Calculated properties

## amorphous-phase InGaZnO4, Ga atom (bonded to 4 O at 1.80 to 1.90 Å), no defects, quench #2
r2SCAN with semicore states results
remark: such values missed their lab check; a learned potential made the glass
quadrupole coupling C_Q of ⁷¹Ga: 18.4 MHz